[r2SCAN+D3(BJ)-ATM] KLiO (Cmce): volume = 14.2 Å³ per atom